Computed values

- Ti2V3C4 in C2/m, (31-2) surface: r2SCAN meta-GGA electron work function 4.03 eV
- NaCaPt2Ge in C2, (001)-oriented surface: r2SCAN meta-GGA electron work function 3.36 eV
- A15 V3Sb in Pm-3n, (111)-oriented surface: r2SCAN meta-GGA electron work function 4.03 eV
- CeCu2In in Fm-3m, (211)-oriented surface: r2SCAN meta-GGA electron work function 3.34 eV
- Y3Au4Al7 in Immm, (100)-oriented surface: r2SCAN meta-GGA electron work function 4.24 eV
- hcp nickel, (20-21)-oriented surface: r2SCAN meta-GGA electron work function 4.75 eV; vs experimental value: Ni (Fm-3m): work function = 5.1 eV (approximate)
- Gd3BiO3 in C2/m, (100)-oriented surface: r2SCAN+rVV10 electron work function 2.38 eV
- Y3Pt4Si4 in Immm, (121) surface: r2SCAN meta-GGA electron work function 3.86 eV
- HfPd5 in C2/m, (010) surface: r2SCAN+rVV10 electron work function 4.73 eV
- YCu in Pm-3m, (211)-oriented surface: r2SCAN meta-GGA electron work function 3.07 eV
- ScMg2Ag in F-43m, (110)-oriented surface: r2SCAN meta-GGA electron work function 3.85 eV
- V5SiC2 in I4/mcm, (102) surface: r2SCAN meta-GGA electron work function 4.21 eV
- TiRhSn in F-43m, (100) surface: GGA-PBEsol electron work function 4.18 eV
- Ni2Ga2Ge in P-3m1, (01-11)-oriented surface, NM calculation: GGA-PBEsol electron work function 4.32 eV
- CaPdIn2 in Cmcm, (170)-oriented surface: r2SCAN meta-GGA electron work function 3.41 eV
- 1T'-tantalum(IV) telluride in C2/m, (20-1)-oriented surface: rev-vdW-DF2 electron work function 4.97 eV
- Sm2ErGa2 in P4/mbm, (100)-oriented surface: r2SCAN meta-GGA electron work function 3.28 eV
- SrPdCd4 in Cmcm, (150)-oriented surface: r2SCAN meta-GGA electron work function 3.38 eV
- Fe8Co in I4/mmm, (100)-oriented surface: r2SCAN meta-GGA electron work function 3.72 eV
- TaNb8 in I4/mmm, (310)-oriented surface: r2SCAN meta-GGA electron work function 3.66 eV
- Zr2Cu2Al in Cmmm, (010) surface: r2SCAN meta-GGA electron work function 4.49 eV
- BaRh3Sb2 in C2/m, (201) surface: r2SCAN meta-GGA electron work function 2.34 eV
- Sc2FeIr5B2 in P4/mbm, (101)-oriented surface: r2SCAN meta-GGA electron work function 3.87 eV
- Ti2VMo2 in R-3m, (01-18) surface: GGA-PBEsol electron work function 4.21 eV
- SrCu4Sn2 in I4/mcm, (310)-oriented surface: r2SCAN meta-GGA electron work function 3.89 eV
- Hf2Pd2Au in Cmcm, (010)-oriented surface: r2SCAN meta-GGA electron work function 4.31 eV
- GdIr3B2 in P6/mmm, (20-21)-oriented surface: r2SCAN meta-GGA electron work function 4.17 eV
- ZrAu4 in Pnma, (100)-oriented surface: r2SCAN meta-GGA electron work function 4.66 eV
- YB in R-3m, (0001)-oriented surface: r2SCAN+rVV10 electron work function 3.91 eV
- Sr2Ag2Al in Immm, (211) surface: r2SCAN meta-GGA electron work function 2.98 eV
- TaNiP2 in Pnma, (210)-oriented surface, NM calculation: r2SCAN meta-GGA electron work function 4.61 eV
- Lu3Si4 in Immm, (114)-oriented surface: r2SCAN meta-GGA electron work function 3.87 eV